Calculated properties

rMS-RPBEl predicts that substitutional H on the O site (site 2 of 2) in ramsdellite-type TiO₂ (sublattice concentration 1/16) (remark: doubtful: it includes the strain energy of another functional's geometry) has a substitution energy of 3.89 eV.

DFT-r2SCAN predicts that substitutional N on the O site in AgZn₂AlO₄ (space group I4̄2m, #121) (sublattice concentration 1/20) has a substitution energy of 4.31 eV.

r2SCAN+D3(BJ) predicts that the neutral Zr self-interstitial in Hf₃ZrS₄Se₄ (space group P2/m, #10) (periodic cell with 24 atoms) has a largest shift of a host atom of 0.090 Å.

DFT-r2SCAN predicts that substitutional Ti on the Nb site in TaNb₂W₄Mo (space group Pmmm, #47) (sublattice concentration 1/8) has a lattice constant a of 4.519 Å, a lattice constant b of 4.540 Å, a lattice constant c of 6.413 Å, a mean distance from the doped site to its 8 nearest neighbours of 2.774 Å and a change in volume per atom of -0.403 %.